Computed values

- FePtCu2(110) surface (space group P4mm), 5.7 Å film: HSE work function Φ 4.77 eV
- Mo2GaC MAX phase (space group P63/mmc), point defect Ge_Ga, 1 in 8: MS0 D(E) averaged from about 0.4 eV below to about 0.4 eV above EF 0.544 states/eV per atom
- TaNb4Se2S2 (space group C2/m), point defect S_i^{0}, 27-atom cell: r²SCAN D(E) averaged from about 0.4 eV below to about 0.4 eV above EF 0.471 states/eV per atom
- K4NaAt5 (space group R-3m), Se substituting for At (site 2 of 3), 1 in 15: GGA-PBEsol net spin magnetic moment per cell 1 Bohr magnetons, largest local magnetic moment (spin contribution) 0.748 Bohr magnetons
- Ti3MnCr4 (space group Im-3m): r²SCAN formation energy 0.30 eV per atom
- Ti2VGe2(101) surface (space group P4/mbm), 6.2 Å film: rev-vdW-DF2 work function Φ 3.93 eV
- Ca2ZnO3 (space group Immm): rigid-ion Morse (force field) (remark: without LO-TO splitting) maximum zone-center phonon frequency (no LO-TO splitting) 556 cm⁻¹
- MgCdZn3Te5, (010) slab, about 9 Å thick (on the ordered crystal's own axes), with Se for the outermost Te: HSE theoretical minimum vertical band gap 2.518 eV
- ZnMoO4 (space group C2/m), point defect v_Mo^{0} (site 2 of 2), 24-atom cell, from the pure elements: PET-MAD-S 1.6 (machine-learned potential) formation enthalpy 11.23 eV
- MoWCoNi2Si4 (space group Cm): vdW-DF2 D(E) averaged from about 0.4 eV below to about 0.4 eV above EF 0.600 states/eV per atom, formation energy referenced to the Imm2 phases of W2CoNi2Si4 and Mo2CoNi2Si4 0.425 meV atom⁻¹
- ScCoFeGe2 (space group I-4m2): DFT-LDA D(E) averaged from about 0.2 eV below to about 0.2 eV above EF 0.617 states/eV per atom
- IrSn2, (311) film, about 8 Å thick, with Ge for the outermost Sn: HSE theoretical band gap 0.00 eV